When the surface dissociation step Hf(NH)I<sub>2</sub>* + * → Hf(NH)I* + I* on Hf/N-terminated HfN(100) is calculated with optB88-vdW//rev-vdW-DF2 (remark: this method puts whole depositions too far uphill; the program warned about an electronic state), the reaction energy (each species adsorbed separately) is -0.09 eV. When CO* → C* + O* on O-precovered Ru(0001) (11.8 O/nm²) (1.02 nm² cell) is calculated with rev-vdW-DF2 (remark: not checked against measurements), the reaction energy (each species adsorbed separately) is 2.24 eV.